Q: What does diffusion Monte Carlo on cohesion (with LDA's fixed nodes, against r²SCAN+rVV10) give for bromine pentafluoride (BrF5) in Pnma?
A: The DMC correction to E_coh is -0.29 eV per atom.